DFT results

Formula; Symmetry; System; Theory; Computed energy gap [eV]
Ge2LaMgNi2; P-3m1, #164; on the lattice of MgLaNi2Si2; PBEsol; 0.00